Formula; Space group; Case; Theory; Remark; Result; measured
MnRu2PtNi4; P4/mmm; on the lattice of MnFe2PtNi4; mBEEF; doubtful; "density of states within about 0.2 eV of the Fermi level 1.201 states/eV per atom; spin polarisation near the Fermi level 27.62 %; largest spin moment on one atom 3.323 μB"; -
tetragonal VCuIn₂; P4/mmm; -; N12; -; elastic Debye temperature 309.7 K; -
hexagonal BaLiBi; P6₃/mmc; -; PBEsol+D3; -; calculated smallest direct gap 0.552 eV; -
tetragonal Fe₃Co₄Sn; P4/mmm; in the Fe₃Co₄Ge lattice; TM; -; net moment 1.80 μB/atom; -
tetragonal AlAg₅Zn₂; I4/mmm; -; r2SCAN; -; calculated band gap 0.00 eV; -
Co2TaAl; P4/mmm; on the lattice of Ti2TaAl; r2SCAN; -; net moment 0.54 μB/atom; unstrained Co2TaAl (L2_1, Fm-3m): saturation moment per atom = 0.375 μB
orthorhombic C₃H₅Cl₅NNb; Pna2₁; -; rVV10; -; energy of formation -0.70 eV/atom; -
Y3Co2In4; P-6; -; rMS-RPBEl; -; density of states within about 0.2 eV of the Fermi level 0.776 states/eV per atom; -
Ga2Al2PAs3; P3m1; +2% uniaxial strain along [0001]; LC-ωPBE; -; "calculated smallest direct gap 6.728 eV; energy relative to the unstrained cell 4.530 meV/atom; uniaxial stress, positive in tension 3.539 GPa"; -
monoclinic Mg₄MnCd₃S₄Te₄; Cm; +1.5% [010] uniaxial strain; TASK; -; largest spin moment on one atom 4.548 μB; -
β-Lu₂Si₂O₇; -; [001], [010] shear strain component = +2.25%; HSE06; -; mean electron mass 0.47 m_e; -
orthorhombic Nb₂W₂CN₂; Imm2; -; SevenNet-0 (machine-learned potential); -; "shear modulus (Hill average) 79.49 GPa; Young's modulus (Hill average) 219.2 GPa; Poisson's ratio (Hill average) 0.379; longitudinal speed of sound in a polycrystal 5.852 km/s; transverse speed of sound in a polycrystal 2.587 km/s; elastic Debye temperature 381.2 K"; -
rhombohedral Ta₂W₃; R3̄m; -1.5% [0001] uniaxial strain; r2SCAN; -; "density of states within about 0.2 eV of the Fermi level 0.521 states/eV per atom; energy relative to the unstrained cell 2.616 meV/atom; uniaxial stress, positive in tension -3.747 GPa"; -
cubic Hf₄Zr₄Mo₃WIr₄; P4̄3m; +3% biaxial strain parallel to (001); r2SCAN; -; volume 18.4 Å³/atom; -
trigonal CsK₅P₂; P3m1; in the RbK₅P₂ lattice; HSEsol; doubtful; hole mass (harmonic mean over directions) 1.875 m_e; -
β-MoGe2; I4/mmm; -0.8% uniaxial strain along [110]; TM; -; "density of states within about 0.2 eV of the Fermi level 0.204 states/eV per atom; mean Fermi velocity 4.172 10⁵ m/s; energy relative to the unstrained cell 1.381 meV/atom; uniaxial stress, positive in tension -3.317 GPa"; -
trigonal Mn₃NbZn₈; P3m1; -; PBEsol; -; calculated band gap 0.00 eV; -
Sc2FeAlC; P4/mmm; -; MACE-MPA-0 (machine-learned potential); -; "elastic constant C44 70.95 GPa; Poisson's ratio (Hill average) 0.231; longitudinal speed of sound in a polycrystal 6.996 km/s; transverse speed of sound in a polycrystal 4.140 km/s; elastic Debye temperature 553.3 K"; -
tetragonal MoZrTi₂O₈; P422; -; CHGNet 0.3.0 (machine-learned potential); -; bulk modulus 237 GPa; -
tetragonal Sc₈TeSe₃; I4mm; -; PBEsol; -; volume 22.2 Å³/atom; -
rhombohedral Zr₆CSn; R3̄; -; SevenNet-0 (machine-learned potential); -; "elastic constant C44 14.15 GPa; Poisson's ratio (Hill average) 0.413; longitudinal speed of sound in a polycrystal 4.062 km/s; transverse speed of sound in a polycrystal 1.562 km/s; elastic Debye temperature 190.7 K"; -
CrRh3; Pm-3m; +1% biaxial strain in the (001) plane; LDA; -; volume 12.9 Å³/atom; -
orthorhombic Mg₅MnPt₆; Immm; -; SevenNet-0 (machine-learned potential); not the ground state; "shear modulus (Hill average) 41.66 GPa; Young's modulus (Hill average) 113.7 GPa; Poisson's ratio (Hill average) 0.365; longitudinal speed of sound in a polycrystal 4.059 km/s; transverse speed of sound in a polycrystal 1.872 km/s; elastic Debye temperature 250.9 K"; -
hexagonal TiNi₃SiGe; P6̄m2; pressurized to 6 GPa; PBEsol; -; volume 11.9 Å³/atom; -
tetragonal Ir₄CuZnGa₂; P4/mmm; -; PBEsol; -; density of states within about 0.2 eV of the Fermi level 0.625 states/eV per atom; -
monoclinic Sr₂Ca₂MgCdP₄; Cm; -1% [100] uniaxial strain; HSE06; -; calculated smallest direct gap 2.096 eV; -
orthorhombic LiO₃; Imm2; -; MS0; -; "density of states within about 0.2 eV of the Fermi level 0.199 states/eV per atom; mean Fermi velocity 3.373 10⁵ m/s"; -
hexagonal Hf₃PdCoAgAl₃; P6̄; in the Hf₃PdCoCuAl₃ lattice; LAK; -; density of states within about 0.2 eV of the Fermi level 0.345 states/eV per atom; -
monoclinic Ga₈Te₅Se₃; Pm; Pm ordered phase, 47% dissimilar pairs; rev-vdW-DF2; -; volume 28.7 Å³/atom; -
CaCu3PdZn2; Fmm2; -0.8% biaxial strain in the (001) plane; r2SCAN; -; "energy relative to the unstrained cell 1.121 meV/atom; mean in-plane stress, positive in tension -1.513 GPa"; -
tetragonal Zr₈Ru₃Pd; P4/mmm; -; PET-OMat-S (machine-learned potential); without LO-TO splitting; top optical phonon 230 cm-1; -
4H-SiC; -; -; PBEsol; -; mean electron mass 0.35 m_e; electron mass = 0.36 m_e (4H, conductivity)